Calculated properties

Formula; Symmetry; Functional; E_form [eV/atom]
SrCaLaSbO6; P-1; r2SCAN; -2.84
Pd2AgZn9 intermetallic; P4/mmm; r2SCAN; -0.24
PbN2Br2; C2/m; r2SCAN+rVV10; -0.61
Cu2NiSnO4; P2/m; r2SCAN+U; -1.24
C20H30Se; C2; r2SCAN+rVV10; -0.05
cobalt oxide Co5O8; C2; r2SCAN+U; -1.08
Ca2ZnAsP; P2_1/m; r2SCAN; -1.11
yttrium platinum phosphide YPt8P2; C2/m; r2SCAN; -0.71
Ir5GaAl4 intermetallic; P4/mmm; r2SCAN; -0.91
sodium barium platinum hydride NaBaPtH3; P6_3/mmc; r2SCAN; -0.55
C8H6Br4; P21/c; r2SCAN+rVV10; -0.01
CuAu2Zn6 intermetallic; C2/m; r2SCAN; -0.13
Zr3Ir2CuZnGa2; Amm2; r2SCAN; -0.75
Na2LiAu3 intermetallic; P6_3/mmc; r2SCAN; -0.45
Ca2LaIn3 intermetallic; Cmmm; r2SCAN; -0.60
La2GeI2; P-3m1; r2SCAN+rVV10; -1.49
TaPt6In intermetallic; P4/mmm; r2SCAN; -0.66
calcium titanium sulfide CaTi4S8; R-3m; r2SCAN; -1.66
ZrNi2Ga3 intermetallic; P6/mmm; r2SCAN; -0.51
Rb2PuO2Br4; C2/m; r2SCAN+rVV10; -2.05
TaCoGa5; P4/mmm; r2SCAN; -0.13
cerium plutonium hydride CePu2H8; Immm; r2SCAN; -0.62
potassium cobalt oxide K2Co3O6; C2; r2SCAN+U; -1.36
C22H18CoN2O10; P-1; r2SCAN+rVV10; -0.42